We ran r2SCAN with a full core hole on an O atom (neighbours Zn at 1.93 Å (which has 3 O), Zn at 2.02 Å (4 O), In at 2.10 Å (5 O), In at 2.25 Å (6 O); 2.25 Å from the defect) at an O vacancy (charge +2; the missing O was bonded to 1 In and 3 Zn; nearest metals Zn at 1.9 Å, Zn at 2.1 Å, In at 2.6 Å, Zn at 2.9 Å and Ga at 3.3 Å) in amorphous InGaZnO<sub>4</sub> quenched at 270 K/ps (convolved with a 1 eV broadening function, energies calibrated on the observed peak of ZnO) (remark: such values missed their lab check; a learned potential made the glass; includes a lasting rearrangement of the glass) and found that its onset of the O K-edge absorption (where the cross-section reaches 0.25 Mb) is 531.98 eV, its centroid of the O K-edge absorption (over 528 to 548 eV) is 538.37 eV, its peak energy of the O K-edge absorption (1st of 3 peaks) is 533.4 eV, its peak energy of the O K-edge absorption (2nd of 3 peaks) is 535.9 eV and its peak energy of the O K-edge absorption (3rd of 3 peaks) is 542.7 eV.

When an O atom (neighbours Ga at 1.83 Å (which has 5 O), In at 2.04 Å (5 O), In at 2.18 Å (6 O)) in In-Ga-Zn oxide (amorphous, 2:3:1 metal atomic ratio) (no defects, quench #5, broadening = 1 eV, energy calibrated to expt. ZnO peak) is calculated with r2SCAN with half a core hole (remark: such values missed their lab check; a learned potential made the glass), the onset of the O K-edge absorption (where the cross-section reaches 0.25 Mb) is 531.58 eV, the centroid of the O K-edge absorption (over 528 to 548 eV) is 539.05 eV, the peak energy of the O K-edge absorption (1st of 4 peaks) is 533.1 eV, the peak energy of the O K-edge absorption (2nd of 4 peaks) is 538.3 eV, the peak energy of the O K-edge absorption (3rd of 4 peaks) is 540.2 eV and the peak energy of the O K-edge absorption (4th of 4 peaks) is 545.8 eV.

We ran r2SCAN with a full core hole on an O atom (neighbours Ga at 1.83 Å (which has 4 O), Ga at 1.87 Å (5 O), Ga at 2.26 Å (6 O)) in In-Ga-Zn oxide (amorphous, 1:4:1 metal atomic ratio) (no defects, quench #8, broadening = 1 eV, energy calibrated to expt. ZnO peak) (remark: such values missed their lab check; a learned potential made the glass) and found that its onset of the O K-edge absorption (where the cross-section reaches 0.25 Mb) is 532.12 eV, its centroid of the O K-edge absorption (over 528 to 548 eV) is 538.41 eV, its peak energy of the O K-edge absorption (1st of 3 peaks) is 534.9 eV, its peak energy of the O K-edge absorption (2nd of 3 peaks) is 539.9 eV and its peak energy of the O K-edge absorption (3rd of 3 peaks) is 545.4 eV.

We ran LAK with a full core hole on r2SCAN geometries on an O atom (neighbours Ga at 1.89 Å (which has 4 O), Ga at 1.89 Å (4 O), Ga at 1.91 Å (5 O)) in amorphous ternary oxide containing indium and gallium in a mole ratio of 1 to 5 (no defects, quench #1, broadening = 1 eV, energy calibrated to expt. ZnO peak) (remark: such values missed their lab check; a learned potential made the glass) and found that its onset of the O K-edge absorption (where the cross-section reaches 0.25 Mb) is 532.97 eV, its centroid of the O K-edge absorption (over 528 to 548 eV) is 538.86 eV, its peak energy of the O K-edge absorption (1st of 4 peaks) is 534.4 eV, its peak energy of the O K-edge absorption (2nd of 4 peaks) is 536.5 eV, its peak energy of the O K-edge absorption (3rd of 4 peaks) is 538.8 eV and its peak energy of the O K-edge absorption (4th of 4 peaks) is 544.9 eV.

When an O atom (neighbours Ga at 1.88 Å (which has 4 O), In at 2.07 Å (4 O), Zn at 2.09 Å (4 O), Ga at 2.11 Å (5 O); 2.47 Å from the defect) at an O vacancy (charge +2; the missing O was bonded to 2 In, 1 Ga and 1 Zn; nearest metals Ga at 2.1 Å, In at 2.3 Å, Zn at 2.6 Å, In at 3.1 Å and Zn at 3.3 Å) in In-Ga-Zn oxide (amorphous, 1:2:1 metal atomic ratio) (convolved with a 1 eV broadening function, energies calibrated on the observed peak of ZnO) is calculated with r2SCAN with half a core hole (remark: such values missed their lab check; a learned potential made the glass), the onset of the O K-edge absorption (where the cross-section reaches 0.25 Mb) is 532.02 eV, the centroid of the O K-edge absorption (over 528 to 548 eV) is 538.94 eV, the peak energy of the O K-edge absorption (1st of 4 peaks) is 535.4 eV, the peak energy of the O K-edge absorption (2nd of 4 peaks) is 537.5 eV, the peak energy of the O K-edge absorption (3rd of 4 peaks) is 540.8 eV and the peak energy of the O K-edge absorption (4th of 4 peaks) is 545.1 eV.